First-principles data

IrMn<sub>2</sub> [Cmcm] | DFT (r2SCAN) | magnetic energy difference ΔE = E<sub>other</sub> − E<sub>FM</sub> (lowest-energy other order) -331 meV per magnetic atom
MnNaO<sub>2</sub> [I4<sub>1</sub>/amd] | r2SCAN+U | magnetic energy difference ΔE = E<sub>other</sub> − E<sub>FM</sub> (lowest-energy other order) -45 meV per magnetic atom